compound  space group  case  functional  remark  result
bare Co(0001)  -  surface Co atom (bonded to 9 Co, and to Si of the adsorbate; level with the adsorbate-free surface's top heavy atom) beside reacted SiI4 (split into Si (on Co) and 4 × I (on Co)), coverage 1.19 per nm²  r2SCAN on r2SCAN+rVV10 geometries  other products may be lower  Bader charge of Co (ground state) -0.17 e; Bader charge of Co (with the core hole, counting its charge) -0.22 e; local spin moment of Co (ground state) 1.59 μB; local spin moment of Co (with the core hole) 0.32 μB
hexagonal TaN (tantalum nitride)  P-62m  substitutional Co on the Ta site (CoTa), most favorable crystallographically distinct site  r2SCAN  -  Bader charge of Co 0.62 e; magnetic moment of Co 1.87 μB; relaxation volume -2.7 Å³; shortest Co-N distance 2.02 Å
orthorhombic RhSi (rhodium silicide)  Pnma  Co interstitial (Co_{i})  r2SCAN  -  Bader charge of Co -0.84 e; magnetic moment of Co 1.00 μB; relaxation volume 12.2 Å³; shortest Co-Si distance 2.11 Å; shortest Co-Rh distance 2.50 Å
pristine iridium (111) substrate  -  Co atom (in C11H10Co2O5; bonded to 4 C and Co, and to Ir of the surface) of the adsorbed product of the step CCTBA → CO* + C11H10Co2O5* (CCTBA dissociates at its Co-C bond), surface coverage 0.98 nm⁻²  r2SCAN on r2SCAN+rVV10 geometries  the product may have lower forms  Bader charge of Co (ground state) 0.53 e; Bader charge of Co (with the core hole, counting its charge) 0.39 e; adsorbate's gain of Bader electrons with the core hole (which overstates the charge transfer) 0.97
tetragonal W2N (ditungsten nitride)  I41/amd  substitutional Co on the W site (CoW)  r2SCAN  -  Bader charge of Co 0.23 e; magnetic moment of Co 1.80 μB; relaxation volume 0.4 Å³; shortest Co-N distance 2.12 Å; shortest Co-W distance 2.62 Å
orthorhombic ZrSi2 (zirconium disilicide)  Cmcm  substitutional Co on the Zr site (CoZr)  r2SCAN  -  Bader charge of Co -0.63 e; magnetic moment of Co 0 μB; relaxation volume -6.1 Å³; shortest Co-Si distance 2.17 Å